First-principles data

r2SCAN + spin-orbit coupling run on Cs2Ni3S4 (Fmmm) finished: spin-splitting energy ΔE (VB) = 0.00 meV, VB spin-splitting coefficient α = 0.00 eV Å, SOC-induced conduction-band spin splitting = 0.00 meV, spin-splitting coefficient α_CB = 0.00 eV Å
r2SCAN + spin-orbit coupling run on monoclinic Pb₃In₂Br₈ (No. 12) finished: spin-splitting energy ΔE (VB) = 0.00 meV, VB spin-splitting coefficient α = 0.00 eV Å, SOC-induced conduction-band spin splitting = 0.00 meV, spin-splitting coefficient α_CB = 0.00 eV Å
r2SCAN + spin-orbit coupling run on triclinic C₁₃H₁₇NO₄ (No. 2) finished: spin-splitting energy ΔE (VB) = 0.00 meV, VB spin-splitting coefficient α = 0.00 eV Å, SOC-induced conduction-band spin splitting = 0.00 meV, spin-splitting coefficient α_CB = 0.00 eV Å
r2SCAN + spin-orbit coupling run on inverse spinel Mg₂TiO₄ (No. 74) finished: spin-splitting energy ΔE (VB) = 0.00 meV, VB spin-splitting coefficient α = 0.00 eV Å, SOC-induced conduction-band spin splitting = 0.00 meV, spin-splitting coefficient α_CB = 0.00 eV Å
r2SCAN + spin-orbit coupling run on triclinic Ba₂La₂Si₄O₁₃ (No. 2) finished: spin-splitting energy ΔE (VB) = 0.00 meV, VB spin-splitting coefficient α = 0.00 eV Å, SOC-induced conduction-band spin splitting = 0.00 meV, spin-splitting coefficient α_CB = 0.00 eV Å
r2SCAN + spin-orbit coupling run on monoclinic Cs₃HClF (No. 11) finished: spin-splitting energy ΔE (VB) = 0.00 meV, VB spin-splitting coefficient α = 0.00 eV Å, SOC-induced conduction-band spin splitting = 0.00 meV, spin-splitting coefficient α_CB = 0.00 eV Å
r2SCAN + spin-orbit coupling run on triclinic C₇H₈ClNO₆ (No. 2) finished: spin-splitting energy ΔE (VB) = 0.00 meV, VB spin-splitting coefficient α = 0.00 eV Å, SOC-induced conduction-band spin splitting = 0.00 meV, spin-splitting coefficient α_CB = 0.00 eV Å
r2SCAN + spin-orbit coupling run on TaAsO4 (Pnna) finished: spin-splitting energy ΔE (VB) = 0.00 meV, VB spin-splitting coefficient α = 0.00 eV Å, SOC-induced conduction-band spin splitting = 0.00 meV, spin-splitting coefficient α_CB = 0.00 eV Å
r2SCAN + spin-orbit coupling run on tetragonal Li₂BeH₄ (No. 121) finished: spin-splitting energy ΔE (VB) = 0.00 meV, SOC-induced conduction-band spin splitting = 0.00 meV
r2SCAN + spin-orbit coupling run on monoclinic MoO₃ (No. 7) finished: spin-splitting energy ΔE (VB) = 0.00 meV, SOC-induced conduction-band spin splitting = 140 meV
r2SCAN + spin-orbit coupling run on Cd3AsI2Br (Pm) finished: spin-splitting energy ΔE (VB) = 0.00 meV, VB spin-splitting coefficient α = 0.06 eV Å, SOC-induced conduction-band spin splitting = 6 meV, spin-splitting coefficient α_CB = 0.32 eV Å
r2SCAN + spin-orbit coupling run on PdTeIBr (P-1) finished: spin-splitting energy ΔE (VB) = 0.00 meV, VB spin-splitting coefficient α = 0.00 eV Å, SOC-induced conduction-band spin splitting = 0.00 meV, spin-splitting coefficient α_CB = 0.00 eV Å
r2SCAN + spin-orbit coupling run on rhombohedral CaHgBr₂ (No. 166) finished: spin-splitting energy ΔE (VB) = 0.00 meV, VB spin-splitting coefficient α = 0.00 eV Å, SOC-induced conduction-band spin splitting = 0.00 meV, spin-splitting coefficient α_CB = 0.00 eV Å
r2SCAN + spin-orbit coupling run on C6H5IO (P21/c) finished: spin-splitting energy ΔE (VB) = 0.00 meV, VB spin-splitting coefficient α = 0.00 eV Å, SOC-induced conduction-band spin splitting = 0.00 meV, spin-splitting coefficient α_CB = 0.00 eV Å
r2SCAN + spin-orbit coupling run on triclinic C₁₈H₁₆BrFO₂ (No. 1) finished: spin-splitting energy ΔE (VB) = 1 meV, SOC-induced conduction-band spin splitting = 0.00 meV
r2SCAN + spin-orbit coupling run on hcp Xe (No. 194) finished: spin-splitting energy ΔE (VB) = 0.00 meV, VB spin-splitting coefficient α = 0.00 eV Å, SOC-induced conduction-band spin splitting = 0.00 meV, spin-splitting coefficient α_CB = 0.00 eV Å
r2SCAN + spin-orbit coupling run on monoclinic Cs₂MoO₂S₂ (No. 15) finished: spin-splitting energy ΔE (VB) = 0.00 meV, VB spin-splitting coefficient α = 0.00 eV Å, SOC-induced conduction-band spin splitting = 0.00 meV, spin-splitting coefficient α_CB = 0.00 eV Å
r2SCAN + spin-orbit coupling run on tetragonal Zn₂PdO₄ (No. 91) finished: spin-splitting energy ΔE (VB) = 12 meV, SOC-induced conduction-band spin splitting = 6 meV, spin-splitting coefficient α_CB = 0.09 eV Å
r2SCAN + spin-orbit coupling run on rhombohedral Ra₂NCl (No. 166) finished: spin-splitting energy ΔE (VB) = 0.00 meV, VB spin-splitting coefficient α = 0.00 eV Å, SOC-induced conduction-band spin splitting = 0.00 meV, spin-splitting coefficient α_CB = 0.00 eV Å
r2SCAN + spin-orbit coupling run on tetragonal Ag₂ZnO₂ (No. 96) finished: spin-splitting energy ΔE (VB) = 0.00 meV, SOC-induced conduction-band spin splitting = 0.00 meV
r2SCAN + spin-orbit coupling run on rhombohedral RbCu(BF₄)₂ (No. 148) finished: spin-splitting energy ΔE (VB) = 0.00 meV, VB spin-splitting coefficient α = 0.00 eV Å, SOC-induced conduction-band spin splitting = 0.00 meV, spin-splitting coefficient α_CB = 0.00 eV Å
r2SCAN + spin-orbit coupling run on trigonal Rb₃BiSb₂O₆ (No. 164) finished: spin-splitting energy ΔE (VB) = 0.00 meV, VB spin-splitting coefficient α = 0.00 eV Å, SOC-induced conduction-band spin splitting = 0.00 meV, spin-splitting coefficient α_CB = 0.00 eV Å
r2SCAN + spin-orbit coupling run on tetragonal MgAs₄ (No. 92) finished: spin-splitting energy ΔE (VB) = 29 meV, VB spin-splitting coefficient α = 0.35 eV Å, SOC-induced conduction-band spin splitting = 16 meV
r2SCAN + spin-orbit coupling run on monoclinic Al(OH)₂At·2H₂O (No. 15) finished: spin-splitting energy ΔE (VB) = 0.00 meV, VB spin-splitting coefficient α = 0.00 eV Å, SOC-induced conduction-band spin splitting = 0.00 meV, spin-splitting coefficient α_CB = 0.00 eV Å
r2SCAN + spin-orbit coupling run on orthorhombic Fr₂TiS₃ (No. 63) finished: spin-splitting energy ΔE (VB) = 0.00 meV, VB spin-splitting coefficient α = 0.00 eV Å, SOC-induced conduction-band spin splitting = 0.00 meV, spin-splitting coefficient α_CB = 0.00 eV Å
r2SCAN + spin-orbit coupling run on monoclinic CaIn₆Te₁₀ (No. 5) finished: spin-splitting energy ΔE (VB) = 0.00 meV, VB spin-splitting coefficient α = 0.24 eV Å, SOC-induced conduction-band spin splitting = 71 meV
r2SCAN + spin-orbit coupling run on rhombohedral NaLaS₂ (No. 166) finished: spin-splitting energy ΔE (VB) = 0.00 meV, VB spin-splitting coefficient α = 0.00 eV Å, SOC-induced conduction-band spin splitting = 0.00 meV, spin-splitting coefficient α_CB = 0.00 eV Å
r2SCAN + spin-orbit coupling run on triclinic C₁₄H₁₂N₂O₅ (No. 2) finished: spin-splitting energy ΔE (VB) = 0.00 meV, VB spin-splitting coefficient α = 0.00 eV Å, SOC-induced conduction-band spin splitting = 0.00 meV, spin-splitting coefficient α_CB = 0.00 eV Å
r2SCAN + spin-orbit coupling run on orthorhombic Fr₄AuCl₃ (No. 65) finished: spin-splitting energy ΔE (VB) = 0.00 meV, VB spin-splitting coefficient α = 0.00 eV Å, SOC-induced conduction-band spin splitting = 0.00 meV, spin-splitting coefficient α_CB = 0.00 eV Å
r2SCAN + spin-orbit coupling run on monoclinic Na₃BiO₄ (No. 13) finished: spin-splitting energy ΔE (VB) = 0.00 meV, VB spin-splitting coefficient α = 0.00 eV Å, SOC-induced conduction-band spin splitting = 0.00 meV, spin-splitting coefficient α_CB = 0.00 eV Å
r2SCAN + spin-orbit coupling run on Ba4PdRe2O12 (C2/m) finished: spin-splitting energy ΔE (VB) = 0.00 meV, VB spin-splitting coefficient α = 0.00 eV Å, SOC-induced conduction-band spin splitting = 0.00 meV, spin-splitting coefficient α_CB = 0.00 eV Å
r2SCAN + spin-orbit coupling run on C6H4BO2Br (C2/c) finished: spin-splitting energy ΔE (VB) = 0.00 meV, VB spin-splitting coefficient α = 0.00 eV Å, SOC-induced conduction-band spin splitting = 0.00 meV, spin-splitting coefficient α_CB = 0.00 eV Å